Compound	Space group	Case	Method	Remark	Result
LaAlO3	I4/mcm	neutral O interstitial, 40-atom cell, from the pure elements	PBE	-	formation energy E_f 2.39 eV
MgSnN2 (magnesium tin nitride)	P3m1	(11-20) facet, 3.4 Å slab	rev-vdW-DF2	-	electron affinity (EA) 4.56 eV
Laves phase KBi2	-	-	r2SCAN	doubtful: the k-mesh, or the interpolation on it, may be too coarse	DOS within ~0.4 eV of E_F 0.310 states/eV per atom
LuInO3	C2/m	(1 0 0) facet, 17.5 Å slab	PBE+D4	-	ionisation energy 6.18 eV
monoclinic molybdenum(IV) telluride	-	-	PBE+D3(BJ)	-	mean interlayer distance 6.616 angstrom
Ta2W2Mo	R3m	silver atom occupying a molybdenum lattice site, on 1 of 7 sublattice sites	PBEsol	-	energy of substitution 2.52 eV
SnAs	I4/mmm	-	PET-OMAD-S (machine-learned potential)	-	volume per atom 23.3 Å3/atom
BaPbHfZrO6	Pmmm	-	PBE	-	computed band gap 3.47 eV